DFT results

At the r2SCAN ΔSCF on r2SCAN+rVV10 geometries level, a surface Cu atom (bonded to 9 Cu, and to Br of the adsorbate; level with the adsorbate-free surface's top heavy atom; one of 3 alike) beside adsorbed atomic Br on adsorbate-free Cu(111) (coverage 1.14 per nm²) shows a binding energy of the Cu 2p3/2 photoemission line (zero at the Fermi level, calibrated using one measured line) of 932.60 eV, a XPS chemical shift of Cu 2p3/2 from the substrate component of -0.20 eV, a Cu 2p3/2 initial-state shift vs. the substrate line of -0.31 eV and a screening component of the substrate-referenced copper 2p3/2 binding-energy shift of 0.11 eV.

At the r2SCAN on r2SCAN+rVV10 geometries level, reacted F2 (split into 2 × F (on Al)) on amorphous Al2O3 surface with OH at an areal density of 7.2 nm⁻² (coverage 0.90 per nm²) (remark: one small patch, and a learned potential made the glass; the surface is metastable, as it has a lower form; other products may be lower) shows an E_vac(with adsorbate) − E_vac(without adsorbate) of 0.42 eV.

At the PBEsol level, Al-doped antipolar orthorhombic Pbca ZrO2 with 6.25% Al on the cation sites and 1.56% charge-compensating O vacancies on the O sites (clamped to the polar phase's (111) plane at 0% biaxial strain, in its own lowest orientation, one quasi-random Zr30Al2O63 cell) (remark: not checked against measurements) shows a calculated band gap Eg (counting any defect levels) of 3.61 eV.

At the harmonic transition-state theory on r2SCAN+rVV10//rev-vdW-DF2 level, the dissociation of adsorbed CH2CHCH2 into adsorbed CH2CHCH and H on the Co/Si-terminated CoSi(100) surface (remark: the same calculation in rev-vdW-DF2 missed its lab check on barriers; the barrier may be too low, as DFT didn't follow the whole path; the slab's lower magnetic state isn't used) shows a log10 of the rate constant of the forward reaction in s⁻¹ at 200 °C of 0.8, a log10 of the rate constant of the forward reaction in s⁻¹ at 300 °C of 3.2, a log10 of the rate constant of the forward reaction in s⁻¹ at 400 °C of 4.8 and a log10 of the reverse reaction rate per site in s⁻¹ at unit coverages and 300 °C of 6.5.

According to r2SCAN, TaN (P-6m2) (WC-type structure, under a constant hydrostatic tension of 2 GPa, in tension along [0001], other stresses relaxed, stress and strain counted from the hydrostatic state) (remark: past the first instability in r2SCAN) has a shortest interatomic distance d(Ta–N) at the highest stress for pairs that were neighbours before straining of 2.54 Å and a maximum Ta–N bond length at peak stress (bonds as defined in the unstrained crystal) of 2.54 Å.

At the ωB97X-D3(BJ) level, gaseous InMe(AsH3)⁻ (doublet, anion of: (arsine)(methyl)indium) (remark: more diffuse functions might bind the anion more) shows a q_Hirshfeld(In) of -0.47 e, a Hirshfeld charge of the methyl ligand of -0.43 e, a Hirshfeld charge on the arsine ligand of -0.10 e, a Hirshfeld spin population on the In atom of 0.74, a CH3 spin population (Hirshfeld) of 0.06 and a Hirshfeld spin population on the arsine ligand of 0.20.

At the ωB97M-V//ωB97X-D3(BJ) level, the gas-phase dissociation Ru(cod)(CO)⁺ → Ru(CO) + cod⁺ (cod: 1,5-cyclooctadiene) (remark: not checked against measurements) shows a dissociation energy D_0 of 4.93 eV.

According to PBEsol, the band of the rock of NH2 bonded to Si (the higher in wavenumber of 2 such; 5 modes per cell) at the reacting site after the step N-MoF5* + N2H4 → N-MoF4(NHNH2)* + HF (earlier: MoF6 binds at N-H and loses F as HF; one surface proton had also moved) on β-Si3N4(0001) with NH2 and NH coverages of 6.0 and 6.0 nm⁻² (1.5 nm² cell) (remark: such values missed their lab check in r2SCAN+rVV10; the product may have lower forms; less sure, as it couples to atoms that were held) has an intensity-weighted harmonic frequency ΣI_iω_i/ΣI_i of 851 cm-1.

According to r2SCAN, an O atom (bonded to 1 Ga and 2 Zn; 2.76 Å from the defect) at interstitial H (charge -1; as H on metal; nearest metals Ga at 1.6 Å, In at 2.1 Å, Zn at 2.6 Å, Zn at 3.2 Å and Zn at 3.3 Å) in a-InGaZnO4 (cooling rate 3 K/ps) (remark: such values missed their lab check; a learned potential made the glass; usually not the lowest form at this charge; includes a lasting rearrangement of the glass) has a ¹⁷O QCC (C_Q) of 5.24 MHz and an asymmetry ηQ of the quadrupole coupling tensor of 0.31.

At the RPBE on r2SCAN geometries level, vacancy-mediated migration of Mn in Si2Ta (P6_222) (on Ta's site, paired with a vacancy of Ta) (remark: not checked against measurements; an upper bound; a lower path may be missing; activation energies built on it missed their lab check) shows an activation energy for migration in the [001] direction of 5.44 eV, an Em (3D), upper bound of 5.58 eV and an energy of the highest solute–vacancy exchange transition state above the lowest-energy solute–vacancy pair of 2.90 eV.

At the r2SCAN level, the point defect Br_{C} in 4H-CSi (on the 2b site with 4 Si neighbours at a mean 1.88 Å) shows an unpaired electron count at charge +3 of 0.0 and an unpaired electron count at charge +2 of 1.

At the r2SCAN + Landauer transport level, Mo on the Sc site at the Σ5 (210)[001] symmetric tilt grain boundary of L1_2 Al3Sc (0.89 solute atoms per nm²) (remark: this method missed its lab check on pure metals' clean boundaries; may not be converged) shows a RA_doped − RA_clean of 0.13 fΩ m², a specific resistance of 1.67 fΩ m², a mean electron reflection probability of 49.0 % and an area-normalized Landauer conductance of 0.2937 ×10¹⁵ S/m².

At the B2GP-PLYP-D3(BJ)//ωB97X-D3(BJ) level, the gas-phase dissociative electron attachment e⁻ + InCl2(SMe) → InCl(SMe)⁻ + Cl (remark: not checked against measurements) shows a thermodynamic threshold energy at 0 K of 0.87 eV.

According to HISS, a Si dangling bond (backed by two Si and one Ge, a model of the Pb1 centre) near the interface of SiO2 on fully strained Si0.5Ge0.5(001) (a∥ = a_Si) (1.0 Å into the Si0.5Ge0.5 from interface 1, total charge +1, reaction: Si-H + H in a bond of the channel → bare Si + H2) (remark: one path at one site in one model; the reactants have a lower arrangement; the same calculation in HSE06 missed its lab check) has an energy of the initial structure minus the summed energies of a lone neutral dangling bond, a gas-phase H2 molecule and a hole at the Si0.5Ge0.5 VB maximum of 0.17 eV.

At the ωB97M-V/SMD//B3LYP-D4 level, H3O⁺-assisted Si–N scission of Si(NHSiH3)(OSiH3)(OH)-NHSiH3 (SiON cluster model) by HF in water (3 further explicit waters, etchant at 1 mol/L, its parts already together, associative path) (remark: this method missed its lab check; the change with temperature is unreliable; ωB97M-V's Si-N barriers are far below those from measured etch rates) shows an activation free energy at 80 °C (largest rise from the reactants or any earlier minimum) of 37.5 kJ mol⁻¹ and a per-bond log10 TST rate (rate in s⁻¹) for 1 M preassociated etchant at T = 80 °C of 7.3.

According to r2SCAN+rVV10, F-adsorbed Mo(110) (θ = 10.7 F/nm², initially adsorbate-free surface) (0.84 nm² cell) has a mean QTAIM (Bader) atomic charge in the starting surface, surface Mo subsequently bonded to 1 added F of -0.07 e, a mean Bader charge of surface Mo bonded to 1 added F, after modification of 0.31 e, a mean Mo–Mo back-bond length before modification, for back bonds that stay intact, surface Mo bonded to 1 of the added F of 2.695 Å and a post-modification average Mo–Mo back-bond distance (unbroken bonds) at surface Mo sites with 1 added F of 2.690 Å.

According to DD-PBE0 on HSE06 geometries, O on N's site next to a vacancy of Ga in wurtzite GaN (P63mc) (charge +1, spin 3/2, about Cs symmetry, nucleus: Ga with 4 N at 1.93 to 1.94 Å, 1.93 Å from the atom with the most spin, mean of 2 alike, the higher in isotropic coupling's size of 2 such) (remark: a state with opposed spins is lower; the ground state is unsure) has a nuclear quadrupole coupling constant (NQCC) of gallium-69 of 10.9 MHz and a Voronoi spin population of the atom of -0.004 electrons.

According to r2SCAN+rVV10, the reaction Si-H + H2O → Si-OH + H2 of one molecule with one Si-H bond in hydrogenated amorphous SiCN with 39 atomic percent hydrogen (simulated as Si36N22C28H54) (at one 1.48 Å bond picked for a low product, with the attacked Si bonded to 2 H, 1 N and 1 C, and the leaving H to 1 Si, at the transition state) (remark: the glass is a bond-switching model) has an imaginary frequency (rest of the glass fixed) of 1140 cm-1, an internuclear distance r between the attacked silicon and the leaving hydrogen of 1.69 Å, a r(Si_attacked–O_molecule) of 1.88 Å, an O(molecule)–H(transferred) distance of 1.17 Å and a H–H distance between the leaving and transferred atoms of 1.10 Å.

According to r2SCAN ΔSCF on r2SCAN+rVV10 geometries, a surface Hf atom (bonded to 6 O, and to N of the adsorbate; 1.8 Å below the adsorbate-free surface's top heavy atom; one of 2 alike) beside the adsorbed product of the step O-H* + Zr(NMe2)4 → O-Zr(NMe2)3* + HNMe2 on hydroxylated monoclinic HfO2(-111), with 2.3 terminal OH and 2.3 bridging OH per nm² (coverage 0.76 per nm²) (remark: its lab check passed, but had no case like this; its calibration, in a metal, may not carry over; the product may have lower forms; less sure for a transition metal in a compound) has a Hf 4f7/2 BE (vs. E_vac of the adsorbate-free surface, one-point calibration to experiment) of 21.29 eV.

According to HSE06 (relaxed in HSE06), one Cl atom replacing one O atom in amorphous In-Ga oxide (In:Ga atomic ratio 1:1) (at an O site originally bonded to Ga at 2.02 Å, In at 2.09 Å, In at 2.17 Å, In at 2.33 Å) (remark: a learned potential made the glass; not checked against measurements; one site in one model; the ion has left its site, so it's more like an interstitial near a neutral vacancy) has a trap depth Ec − Et (-1/+1) of -0.07 eV.

At the transition-state theory on r2SCAN+rVV10 (no better than guessing on published processes) level, the initial uptake of MoCl5 after the inhibitor butylphosphonic acid (100 Pa; a layer with a one-molecule gap in each cell wherever it stays) on bare TiN(100) versus amorphous SiO2 with 4.1 OH per nm² (precursor at 10 Pa) (remark: this method missed its lab check on sticking probabilities; first steps on ideal surfaces, not a film's selectivity; one patch of a glass that a learned potential made; the slab has a lower form; this approach missed its lab check on selectivity; uptake on TiN(100) is rough) shows a log₁₀ of the uptake selectivity ratio, TiN(100) over SiO2, at 250 °C of 0.6.

According to transition-state theory on r2SCAN+rVV10, the reaction HfCp(NMe2)3 → Hf(C5H5)(NMe2)2* + NMe2* (HfCp(NMe2)3 = (cyclopentadienyl)tris(dimethylamido)hafnium) at a full inhibitor layer of N,N-dimethylaniline (bound by PhNMe2 → C8H10N* + ½ H2; 2.0 per nm²) on clean tungsten (110) surface (1.48 nm² cell, gas at 10 Pa) (remark: not checked against measurements; from a constrained structure, not a true saddle; the final products' energy is unknown; with estimated vibrations) has a log₁₀ of the net reaction rate per surface site (s⁻¹) at 150 °C, side reactions ignored of -75.7, a log₁₀ of the net reaction rate per surface site (s⁻¹) at 250 °C, side reactions ignored of -62.6 and a log₁₀ of the net reaction rate per surface site (s⁻¹) at 350 °C, side reactions ignored of -53.7.

According to r2SCAN, monoclinic (P21/c) Hf0.5Zr0.5O2 with Sc on 12.5% of the cation sites and compensating vacancies on 3.12% of the O sites (clamped to the polar phase's (111) plane at +2% biaxial strain, in its own lowest orientation, one quasi-random Hf14Zr14Sc4O62 cell) (remark: not checked against measurements) has a pseudocubic short-axis length of 4.986 Å, a bpc (apc ≤ bpc ≤ cpc) of 5.133 Å and a longest pseudocubic axis of 5.322 Å.

According to r2SCAN-D4//ωB97X-D3(BJ), the gas-phase dissociation SbHMe → SbMe + H (remark: not checked against measurements) has a 0 K bond dissociation energy of 2.59 eV.